* Sn at the coincidence interface of Ir(111) with β-Si3N4(0001), one solute atom per 1.60 nm², matched at 25:3 surface cells, rotated by 30°, Si3N4 strained by 3.2% and 3.2%: r²SCAN (remark: not checked against measurements; an idealized interface, with no sites tried inside the Si3N4) segregation energy from a substitutional site in bulk Ir (negative if bound) (most stable site) -1.58 eV